Simulation summary

DFT-HSE06 predicts that a vacancy of Ga next to interstitial H in beta-Ga2O3 (space group C2/m) (charge -1, spin 1/2, on the Ga site with 4 O at a mean 1.84 Å, about Cs symmetry, nucleus: Ga with 6 O at 1.95 to 2.05 Å, part of the defect, 3.66 Å from the atom with the most spin) (remark: the isotropic part lacks core polarization) has a smallest-magnitude principal value of the ⁶⁹Ga hyperfine tensor of -0.93 MHz, an intermediate-magnitude principal value of the ⁶⁹Ga hyperfine tensor of -2.08 MHz and a largest-magnitude principal value of the ⁶⁹Ga hyperfine tensor of -2.13 MHz.

ωB97X-D3(BJ) gives gaseous Sn(NHMe)(NEtMe) (name: (ethylmethylamido)(methylamido)tin) a distance from the Sn centre to the nearest ligand N atom of 2.020 Å, a longest Sn–N distance from the central atom to a ligand of 2.027 Å and a N–Sn–N interatomic angle of 97 degrees.

DFT-r2SCAN gives the carbon–vacancy pair (CSi–VSi) in silicon-I (charge +1, C3v symmetry) an average C–Si bond length (3 bonds of the defect C, 64-site supercell, single k-point) of 1.922 Å and a net spin magnetic moment of 1 μ_B.

PBE0-D3(BJ)//ωB97X-D3(BJ) gives the gas-phase dissociative ionization e⁻ + MoF5 → MoF4⁺ + F + 2 e⁻ (remark: not checked against measurements) a thermochemical threshold at 0 K of 13.41 eV.

r2SCAN + harmonic transition-state theory gives diffusion of interstitial chlorine in ruthenium metal (Ru) (space group P6_3/mmc, #194) (in the fastest direction, nearly isotropic) (remark: not checked against measurements; the small cell strains the interstitial, raising its energy; the small cell strains the saddle, raising its energy; most of the impurity would be trapped at vacancies, so a measured diffusivity would be lower) a log10 diffusivity (m²/s, T = 100 °C) of -18.3, a log10 diffusivity (m²/s, T = 400 °C) of -13.0, a log10 diffusivity (m²/s, T = 800 °C) of -10.6, an apparent activation energy of the diffusion coefficient at 400 °C of 0.87 eV and a common logarithm of the diffusion frequency factor D₀ in m²/s at 400 °C of -6.5.

ωB97M-V//ωB97X-D3(BJ) gives an intermediate of the gas-phase ligand exchange Nb((CH3)3CN)(N(CH3)2)3 + BH3 → NbH((CH3)3CN)(N(CH3)2)2 + BH2N(CH3)2 (singlet, with both the old and the new bonds) (remark: not checked against measurements) a ΔH_298 with respect to the isolated reactants of -193.4 kJ mol⁻¹.

transition-state theory on ωB97M-V//r2SCAN+rVV10 predicts that MoF6 adsorbed on amorphous Al2O3 with a surface F density of 7.2 nm⁻² (1.11 nm² cell, gas at 10 Pa) (remark: not checked against measurements; a lower, reacted state exists; includes a rearrangement of the surface; one patch of a glass that a learned potential made; the slab has a lower form) has a log10 of the equilibrium fractional coverage of the molecular (non-dissociated) precursor state at 250 °C, ignoring its reactions of 0.0.

HSE06//r2SCAN+rVV10 gives initially bare α-quartz SiO2(0001), closed by siloxane bridges, after adsorbing 3.5 HF per nm² (1.44 nm² cell) (remark: a rebuilt layer, which a real surface needn't reach) a highest occupied state of the slab's upper half relative to the vacuum level of -9.30 eV and a LUMO level of the upper half of the slab relative to vacuum of -1.68 eV.

rev-vdW-DF2//r2SCAN+rVV10 predicts that the reaction Hf(NO3)4 → HfN4O12* (with its ring open) at a full inhibitor layer of acetylacetone (enol) (bound by Hacac → C5H7O2* + ½ H2; 2.7 per nm²), less one molecule per cell, on Cu(111) (clean surface) (1.48 nm² cell) (remark: not checked against measurements) has a ΔE_rxn (separated reactants → adsorbed products) of -2.59 eV.

PBE0-D3(BJ)//ωB97X-D3(BJ) predicts that gaseous OsF2 (name: osmium difluoride) (remark: the triplet is spin-contaminated, so the true gap may differ much) has an electronic energy of the triplet state with respect to the quintet state of 0.52 eV.

RPBE on rescaled rev-vdW-DF2 geometries predicts that one H atom filling a single Ru vacancy 1.3 Å beneath the Al-terminated (100) facet of RuAl (H sits at the side of the vacancy, whose formation is included) (remark: the same calculation in rev-vdW-DF2 missed its lab check on pure metals) has a substitution energy (H taken from gaseous ½ H2, Ru returned to solid Ru) of 1.53 eV and an energy of the impurity at this site relative to the same kind of site 4.3 Å deep (negative means more stable here) of 0.04 eV.

DFT-HSE06 gives oxygen vacancy near the a-SiO2/a-InGaZnO4 interface (model 2) (5.3 Å into the amorphous SiO2 from interface 2, total charge 0, reaction: Si-Si + H2 → Si-H + H-Si) (remark: one path at one site in one model; may include a change elsewhere in the stack; not checked against measurements) an activation barrier in the forward direction of 1.61 eV, a reverse energy barrier of 3.49 eV and a ΔE = E_final − E_initial of -1.88 eV.